First-principles data

crystal; system; theory; remark; result
scandium interstitial in methylated silica glass (SiCOH) with two methyls per three silicon atoms; charge +1, mean over cells; r2SCAN+rVV10 on r2SCAN geometries; "not checked against measurements; the glass is a bond-switching model; charge or spin leaves the guest in some cells; an electronic state is unsure; a saddle is unconfirmed; a lower path may be missing"; migration barrier over 10 Å from the lowest-energy site 4.14 eV
short-circuited CoSi2(111)/Zn0.67Mg0.33O(0001)/CoSi2(111) capacitor with a wurtzite film and Si-terminated electrodes; 8 cation planes thick, ordered alloy with zigzag chains of the rarer cation, fluorite-type CoSi2 strained to fit the film, single domain; PBEsol on r2SCAN+rVV10 geometries; "not checked against measurements; an electrode reconstructed; an interface reacted; a band edge is near the Fermi level in r2SCAN+rVV10, so carriers may spill into the film"; Ez in the film (+z along the out-of-plane polarization) 1.7 MV/cm
gaseous Si(vinyl)4; name: tetravinylsilane; binary-encounter-Bethe (BEB) theory on G0W0 levels//ωB97X-D3(BJ); this method missed its lab check; peak electron-impact TICS 24.6 Å²
(111) surface of β-PbF2; reaction Pb* + 2 F* + pyridine(g) → Pb vacancy + PbF2(py)(g) (py = pyridine) at a top Pb atom (originally bonded to 7 F), 1.35 nm² cell; ωB97M-V//r2SCAN+rVV10; "not checked against measurements; the vacancy's form may be peculiar to r2SCAN+rVV10"; ΔE_overall per atom removed 1.96 eV
HF-adsorbed anatase TiO2(001) (3.1 HF/nm², initially bare); removal of one surface atom as H2O(g), 1.28 nm² cell; HSE06//r2SCAN+rVV10; "not checked against measurements; a rebuilt layer, which a real surface needn't reach; an upper bound; the starting surface has a lower form"; removal energy at the easiest site found, with any ligands taken from the surface 0.56 eV
gaseous IrOCl4; name: tetrachlorooxoiridium; G0W0@ωB97X-D3(BJ)//ωB97X-D3(BJ); not checked against measurements; "negative of the energy of occupied level 13 relative to vacuum, counted from the highest, degenerate levels grouped 15.9 eV; negative of the energy of occupied level 14 relative to vacuum, counted from the highest, degenerate levels grouped 16.2 eV; negative of the energy of occupied level 15 relative to vacuum, counted from the highest, degenerate levels grouped 17.0 eV; negative of the energy of occupied level 16 relative to vacuum, counted from the highest, degenerate levels grouped 17.1 eV; negative of the energy of occupied level 17 relative to vacuum, counted from the highest, degenerate levels grouped 17.3 eV; negative of the energy of occupied level 18 relative to vacuum, counted from the highest, degenerate levels grouped 17.5 eV"
bare θ-TaN(0001), ending in Ta; ordered monolayer of the thiol C12H26S (R-SH → RS* + ½ H2, R = dodecyl), 3.84 molecules per nm², 2 per cell; rev-vdW-DF2; not checked against measurements; WF of the uncoated surface 5.29 eV
gas-phase oxidative addition Ir(EtCp)(CO) + SiH4 → IrH(EtCp)(SiH3)(CO); -; PBE0-D3(BJ)//ωB97X-D3(BJ); "the same calculation in ωB97M-V missed its lab check on transition metals' reaction enthalpies; strong spin-orbit coupling is left out"; ΔH of reaction at 298 K -296.8 kJ mol⁻¹
PtSSe (Se-Pt-S from the bottom) on ZrS2 bilayer sliding from AbC AbC to AbC BcA stacking; sites lettered from the bottom, anions in capitals, strained to a common lattice; DFT (LDA); "not checked against measurements; the LDA lacks long-range dispersion"; binding energy between the layers in AbC AbC stacking 14.77 meV/Å^2
AlP:Se (F-43m, N_Se = 7.6×10²⁰ cm⁻³, 3.12% of P sites); periodic array of neutral dopants, at the undoped r2SCAN lattice, no spin-orbit coupling; HSE06 on r2SCAN geometries; this method missed its lab check; "theoretical Δ(EC − EV) of the pristine host with the same density n of jellium-compensated electrons -0.039 eV; electron optical effective mass (undoped host, same electron concentration, jellium background) 0.403 m_e; bare free-carrier plasmon energy of the impurity-free host with the same number of added electrons in jellium 1.61 eV"
the aqueous oxidation of the Ge-H bond of Ge(GeH3)(OH)2-H (a cluster model of germanium) by H2O2; 3 further explicit waters, etchant at 1 mol/L, multistep oxidation; r2SCAN-D4/SMD//B3LYP-D4; this method missed its lab check; "Gibbs energy change ΔG for forming the prereaction complex from the separated reactants at 25 °C 10.7 kJ mol⁻¹; ΔG(INT) vs. separated reactants (adduct, 25 °C) 66.3 kJ mol⁻¹; Gibbs free energy of TS2 (H–O bond formation, Ge–H and O–O bond cleavage) relative to the separated reactants at 25 °C 101.2 kJ mol⁻¹; relative Gibbs energy of the post-reaction complex (25 °C, separated reactants as zero) -365.5 kJ mol⁻¹"
Ge diffusion along the Σ11 (113)[1-10] symmetric tilt grain boundary in fcc Rh; -; RPBE; the same calculation in r2SCAN missed its lab check; "ΔE_sub of Ge relative to the most stable Ge state there 0.00 eV; ΔE(Ge_Rh–V_Rh) vs. the lowest-energy Ge configuration there 1.21 eV; excess energy of interstitial or interstitialcy Ge over the most favorable Ge state there 1.97 eV"